DFT results

germanium(II) selenide (space group #40), neutral vacant selenium site (Va_Se)
functional: r2SCAN+D4
change in total cell magnetization due to one vacancy: 0.00 μ_B

Sr2FeTiO6 (space group P4/mmm), neutral O vacancy
functional: r2SCAN+U
change in total cell magnetization due to one vacancy: 1.98 μ_B

Ba2AgAsSe (space group #194), neutral vacant silver site (Va_Ag)
functional: r2SCAN+rVV10
change in total cell magnetization due to one vacancy: 0.00 μ_B

LuBeAlO4 (space group Pnma), neutral O vacancy
functional: r²SCAN
change in total cell magnetization due to one vacancy: 0.00 μ_B

tin iridium oxide (SnIrO4) (space group #65), neutral vacant oxygen site (Va_O)
functional: r²SCAN
change in total cell magnetization due to one vacancy: 0.92 μ_B

Sc2AuGa intermetallic (space group #225), neutral vacant gallium site (Va_Ga)
functional: r²SCAN
change in total cell magnetization due to one vacancy: 0.00 μ_B

calcium tin telluride (Ca3SnTe4) (space group #221), neutral vacant calcium site (Va_Ca)
functional: r²SCAN
change in total cell magnetization due to one vacancy: 0.00 μ_B

Ba6La3Cu6Ta3O25 (space group Cmmm), neutral O vacancy
functional: r2SCAN+U
change in total cell magnetization due to one vacancy: 0.00 μ_B